Computed values

WVGe$_2$ (Pmm2, No. 25); PET-OMAD-S (machine-learned potential); modulus of rigidity (Hill average) 72.79 GPa; VRH-averaged elastic modulus E 192.7 GPa; Poisson's ratio (Hill) 0.324; speed of sound (longitudinal, polycrystalline) 5.122 km/s; v$_t$ (polycrystal) 2.614 km/s; Debye temperature derived from elastic moduli 355.1 K
RuCoPdNi (Pmmm, No. 47), -1.5% biaxial strain in the (001) plane; PBE; net spin moment 1.00 Bohr magnetons per atom
zinc-blende Si$_{0.5}$Ge$_{0.5}$; PBE; atomic volume 22.1 Å^3/atom
Zr$_6$MnTe$_2$ (P$\bar{6}$2m, No. 189); LDA (remark: doubtful); maximum atom-resolved spin moment 0.461 μB
ordered W$_{0.75}$Mo$_{0.25}$S$_{0.5}$Se$_{1.5}$ (P3m1, No. 156); PBE+D3(BJ); calculated smallest valence-to-conduction band gap at the same k-point 1.202 eV
MgCdZn2O4 (Amm2), +1.6% uniaxial strain along [010]; PBEsol (remark: without LO-TO splitting); highest phonon wavenumber at q = 0 (without LO–TO splitting) 577 1/cm
TaPtSi (F$\bar{4}$3m, No. 216), on the lattice of TaNiSi; PBEsol (remark: without LO-TO splitting); highest phonon wavenumber at q = 0 (without LO–TO splitting) 354 1/cm
CuPt$_7$ (Fm$\bar{3}$m, No. 225); PBE; electronic density of states near the Fermi level (within about 0.2 eV) 1.181 states/eV per atom
Al6MoO12 (R-3); LDA (remark: doubtful); directionally averaged hole effective mass (harmonic mean) 2.530 m_e
Sn3TeSe5 (P3m1); optB88-vdW (remark: doubtful: it includes the strain energy of another functional's geometry); formation enthalpy -0.22 eV atom⁻¹
TbN (Fm-3m); WC; average electron speed at the Fermi level 1.662 10⁵ m/s; maximum atom-resolved spin moment 6.258 μB [lab value: ordered moment 7 μB (rock salt, for Tb)]
zinc-blende InAs (F-43m), +3% biaxial strain in the (110) plane; PBE+D3(BJ); softest optical mode frequency at q = 0 (negative if unstable) 193.5 1/cm
Mg$_3$Zn$_3$S$_5$Se (P3m1, No. 156); PET-OMAD-S (machine-learned potential) (remark: without LO-TO splitting); highest phonon wavenumber at q = 0 (without LO–TO splitting) 367 1/cm
Cd2Zn6S5Se3 (P3m1), +1.5% biaxial strain in the (11-20) plane; Stillinger-Weber (force field); strain energy 3.964 meV atom⁻¹; average in-plane stress (tensile positive) 1.861 GPa
M'-type LuTaO$_4$, +1.5% uniaxial strain along [010], other dimensions held; LAK; calculated smallest valence-to-conduction band gap at the same k-point 5.132 eV
ordered GeS$_{0.5}$Se$_{0.5}$, 2D sheet, -2% biaxial strain in its plane; PBE (remark: doubtful); electron band mass 0.16 m_e